DFT results

1. tetragonal Al<sub>2</sub>InN<sub>3</sub> [I4/mmm]: DFT (PBE) crystallographic density D<sub>x</sub> 5.718 g/cc, avg. NN distance r<sub>NN</sub> 2.032 Å, a-axis length 3.074 Å, lattice parameter c 12.96 Å, avg. NN distance at the Al site (6 neighbors) 2.150 Å
2. cubic Mg<sub>4</sub>VN<sub>4</sub> [P-43m], +2.4% biaxial strain in the (001) plane: HSE06 hybrid DFT net spin moment 0.11 μB per atom
3. rhombohedral PtTe [R-3m]: PBE+D3(BJ) electronic density of states near the Fermi level (within about 0.2 eV) 0.480 states/eV per atom, mean magnitude of the group velocity on the Fermi surface 8.219 10⁵ m/s
4. tetragonal Pt<sub>5</sub>TlAs [P4/mmm]: AM05 formation energy -0.14 eV per atom
5. tetragonal PbSn<sub>4</sub>Se<sub>5</sub> [I4/mmm], +0.8% biaxial strain in the (001) plane: PET-MAD-S 1.6 (machine-learned potential) V/N 28.3 Å³/atom
6. anti-Ruddlesden-Popper Sr<sub>4</sub>Sb<sub>2</sub>O [I4/mmm], +6.75% shear strain between [100] and [001]: DFT (PBEsol) (remark: doubtful) average electronic part of the relative permittivity 9.695, long-wavelength index of refraction (isotropic average) 3.114
7. rhombohedral AgBiO<sub>2</sub> [R-3m]: DFT (PBE) crystallographic density D<sub>x</sub> 9.101 g/cc, avg. NN distance r<sub>NN</sub> 2.475 Å, a-axis length 3.603 Å, lattice parameter c 16.98 Å, avg. NN distance at the O site (6 neighbors) 2.519 Å
8. cubic ordered Ba<sub>0.75</sub>Ca<sub>0.25</sub>Cl<sub>2</sub> [Pm-3m]: DFT (PBE) elastic modulus C<sub>44</sub> 5.64 GPa, Poisson's ratio from the Hill-averaged bulk and shear moduli 0.361, longitudinal wave velocity of the polycrystalline aggregate 3.690 km s⁻¹, polycrystalline transverse sound velocity 1.723 km s⁻¹, Debye temperature derived from elastic moduli 183.1 K